Q: What does r²SCAN+rVV10 give for orthorhombic CdLi₂Se₄Si (Pmn2₁)?
A: The density is 4.12 g/cm³, the energy above competing phases is -18 meV/atom and the cohesive energy is 3.48 eV/atom.

Task: estimate the r²SCAN result for hexagonal Al₁₇BeC₁₈Zr₃₆ (P-6m2).
Answer: density 5.27 g/cm³, cohesive energy 6.37 eV/atom and states at Fermi level 0.317 per eV per atom

Q: What does r²SCAN give for orthorhombic Cu₃NiO₆ (Cmmm)?
A: The density is 5.90 g/cm³, the energy above competing phases is 107 meV/atom, the cohesive energy is 3.97 eV/atom and the states at Fermi level is 0.19 per eV per atom.

Q: What does r²SCAN give for tetragonal Ba₃O₆Zr₂ (I4/mmm)?
A: The density is 5.96 g/cm³, the energy above competing phases is 102 meV/atom, the cohesive energy is 6.31 eV/atom and the states at Fermi level is 0.10 per eV per atom.

Task: estimate the r²SCAN result for orthorhombic AlFe₃Ga₂ (Imma).
Answer: density 7.17 g/cm³, energy above competing phases 56 meV/atom, cohesive energy 3.99 eV/atom and states at Fermi level 0.37 per eV per atom

Task: estimate the r²SCAN result for Hf27Os26Cu (Pm-3m) (no spin).
Answer: density 17.70 g/cm³, cohesive energy 7.91 eV/atom and states at Fermi level 0.205 per eV per atom

Q: What does r²SCAN+U give for monoclinic CrMg₃O₄₈P₁₆V₄ (P2)?
A: The density is 3.02 g/cm³.

Q: What does r²SCAN give for Pt2CoAl (P4/mmm)?
A: The density is 14.32 g/cm³, the energy above competing phases is 25 meV/atom, the cohesive energy is 5.57 eV/atom and the states at Fermi level is 0.27 per eV per atom.

Q: What does r²SCAN give for monoclinic As₄C₆Zr₉ (C2/m)?
A: The density is 6.62 g/cm³, the energy above competing phases is 92 meV/atom, the cohesive energy is 6.70 eV/atom and the states at Fermi level is 0.27 per eV per atom.

Q: What does r²SCAN give for cubic IP₇Sr₂ (P2₁3)?
A: The density is 3.41 g/cm³, the energy above competing phases is -26 meV/atom and the cohesive energy is 3.66 eV/atom.

Q: What does r²SCAN give for K2Ti3O7 (P21/m)?
A: The density is 3.46 g/cm³, the energy above competing phases is -3 meV/atom and the cohesive energy is 6.01 eV/atom.

Task: estimate the r²SCAN+rVV10 result for tetragonal CsGeLiP₄Zn (I-4).
Answer: density 3.45 g/cm³ and cohesive energy 3.23 eV/atom

Q: What does r²SCAN+U give for hexagonal Ca₁₀O₂₅V₆ (P-6)?
A: The density is 3.12 g/cm³ and the energy above competing phases is -9 meV/atom.

Q: What does r²SCAN give for orthorhombic Al₂FO₅Sb (Pnma)?
A: The density is 5.14 g/cm³, the energy above competing phases is 56 meV/atom and the cohesive energy is 5.43 eV/atom.

Task: estimate the r²SCAN+U result for pyrochlore Ca₂O₇Sb₂.
Answer: density 5.23 g/cm³ and energy above competing phases 27 meV/atom

Q: What does r²SCAN give for monoclinic Cu₂S₄SrTh (P2/m)?
A: The density is 5.05 g/cm³, the energy above competing phases is 52 meV/atom and the cohesive energy is 4.95 eV/atom.

Q: What does r²SCAN give for orthorhombic BMoW (Fmmm)?
A: The density is 13.18 g/cm³, the energy above competing phases is 47 meV/atom, the cohesive energy is 6.89 eV/atom and the states at Fermi level is 0.60 per eV per atom.

Task: estimate the r²SCAN result for tetragonal Ba₂S₂Se₂Zr (I4/mmm).
Answer: density 4.75 g/cm³, energy above competing phases -27 meV/atom and cohesive energy 5.15 eV/atom

Task: estimate the r²SCAN+rVV10 result for trigonal InO₆Pa₂ (P-3m1).
Answer: density 8.87 g/cm³, energy above competing phases 101 meV/atom and cohesive energy 7.00 eV/atom

Q: What does r²SCAN+rVV10 give for cubic AsSc₃Se₃ (I4₁32)?
A: The density is 4.62 g/cm³, the energy above competing phases is 8 meV/atom and the cohesive energy is 5.27 eV/atom.

Q: What does r²SCAN give for orthorhombic As₈Ba₄O₄TaTi₇ (Pmmm)?
A: The density is 5.89 g/cm³, the energy above competing phases is 27 meV/atom, the cohesive energy is 5.22 eV/atom and the states at Fermi level is 0.26 per eV per atom.

Q: What does r²SCAN give for ZnBe4Te5 (R3m)?
A: The density is 5.16 g/cm³, the energy above competing phases is 24 meV/atom and the cohesive energy is 3.26 eV/atom.

Task: estimate the r²SCAN+rVV10 result for Cs2Ru8Ir4Al7Ge3Si2 (I4/mmm).
Answer: density 9.11 g/cm³, energy above competing phases 89 meV/atom, cohesive energy 5.75 eV/atom and states at Fermi level 0.51 per eV per atom

Q: What does r²SCAN give for NaSc24Sb6N21 (P-31m)?
A: The density is 4.69 g/cm³, the cohesive energy is 5.97 eV/atom and the states at Fermi level is 0.125 per eV per atom.

Q: What does r²SCAN+rVV10 give for orthorhombic AsNa₂Rb (Pmmn)?
A: The density is 2.76 g/cm³, the energy above competing phases is 13 meV/atom and the cohesive energy is 2.04 eV/atom.

Task: estimate the r²SCANh result for monoclinic AgAs₁₅Ga₁₅I (Cm) (spin polarisation off).
Answer: density 5.36 g/cm³

Task: estimate the r²SCAN result for orthorhombic Al₂BMn (Cmcm).
Answer: density 4.23 g/cm³, energy above competing phases 46 meV/atom, cohesive energy 4.35 eV/atom and states at Fermi level 0.30 per eV per atom

Task: estimate the r²SCAN+rVV10 result for monoclinic As₃SbSe₆ (P2₁/m).
Answer: density 5.31 g/cm³, energy above competing phases 27 meV/atom and cohesive energy 2.97 eV/atom

Task: estimate the r²SCAN result for Pd9Be7Al2 (Cmmm).
Answer: density 8.36 g/cm³, energy above competing phases 29 meV/atom, cohesive energy 4.55 eV/atom and states at Fermi level 0.26 per eV per atom

Task: estimate the r²SCAN+rVV10 result for La2S3 (I-42d).
Answer: density 4.98 g/cm³, energy above competing phases 18 meV/atom and cohesive energy 6.06 eV/atom
When La2S3 (cubic, I-43d) is measured, the density is 4.9 g/cm³ (298 K). When La2S3 (phase not stated) is measured, the cohesive energy is 6.04 eV per atom (heats of formation).

Task: estimate the r²SCAN+rVV10 result for cubic Cs₂I₆Sn (Fm-3m).
Answer: density 4.86 g/cm³, energy above competing phases -34 meV/atom and cohesive energy 2.61 eV/atom

Q: What does r²SCAN give for triclinic O₁₆Sc₄TeTi₄ (P-1)?
A: The density is 4.00 g/cm³, the energy above competing phases is 45 meV/atom and the cohesive energy is 6.54 eV/atom.